Computed values

compound & symmetry & case & method & remark & formation energy [eV] \\
\hline
NbTa$_{4}$Ti$_{3}$C$_{4}$ & P3m1 & neutral native tantalum interstitial ($\mathrm{Ta_{i}}$), vs. pure elements, 48 atoms/cell & SCAN+rVV10 & doubtful: it includes the strain energy of another functional's geometry & 4.00 \\